Calculated properties

crystal  space group  case  theory  remark  result
PbBr2  -  free-standing 2D crystal  PET-OMAD-S (machine-learned potential)  without LO-TO splitting  top optical phonon 136 cm-1
SrAl2ZrO6  R32, #155  in the unit cell of BaAl2ZrO6  PBE0@PBE  -  calculated smallest direct gap 6.024 eV
Ag2CO3  P-1, #2  -  GGA-PBE  -  mean electron mass 0.79 m_e
NiPtAg6Cu8  Pm, #6  (010)-plane biaxial strain: -1.2%  GGA-PBEsol  -  longest distance from Pt to its first shell of neighbours 2.792 Å; strain normal to the (010) plane 1.370 %